r2SCAN meta-GGA predicts that YAu6Al (space group C2/m) has a colour CIELAB (L*) of 85, a colour CIELAB (a*) of -1, a colour CIELAB (b*) of 7 and a colour CIELAB (C*) of 7.